First-principles data

## N on O's site near the interface of amorphous SiO2 on amorphous InGaZnO4, 6.5 Å into the amorphous InGaZnO4 from interface 1
HISS results
remark: one site in one model; the glass itself may hold the carrier; includes a wider rearrangement of the stack; an unsure charge correction; the same calculation in HSE06 missed its lab check
trap energy ET − EV for the +4/-1 transition, with respect to the a-InGaZnO4 valence band: 2.85 eV